otherwise H-covered Ge(001)-2×1, reaction Si3H8(g) → Si3H7* + H* (dissociative adsorption) at the two atoms of one dimer (bare Ge and bare Ge), 2.56 nm² cell / transition-state theory on HSE06-D3(BJ)//r2SCAN+rVV10 (remark: r2SCAN+rVV10 missed its lab check on barriers) / log10 of the reaction rate per free site in s⁻¹ from the gas at 1 Torr and 300 °C: 2.9 / log10 of the reaction rate per free site in s⁻¹ from the gas at 1 Torr and 400 °C: 2.5 / log10 of the reaction rate per free site in s⁻¹ from the gas at 1 Torr and 500 °C: 2.2 / lg(k/s⁻¹), adsorbed state → TS, at 300 °C: 8.1 / lg(k/s⁻¹), adsorbed state → TS, at 400 °C: 8.6 / lg(k/s⁻¹), adsorbed state → TS, at 500 °C: 9.1